{"formula": "amorphous InGaZnO4 (cooled at 270 K/ps)", "case": "10 O atoms (those within 4 Å of the defect) at interstitial H (charge -1; as H on metal; nearest metals Zn at 1.6 Å, In at 1.9 Å, Zn at 2.9 Å, In at 3.1 Å and Ga at 3.2 Å)", "xc": "r²SCAN", "remark": "not checked against measurements; a learned potential made the glass; usually not the lowest form at this charge; without the cell's charged background, about 0.2 eV higher per unit of positive charge", "average initial-state O 1s core-level binding energy shift relative to the same atoms in the defect-free structure [eV]": -0.11}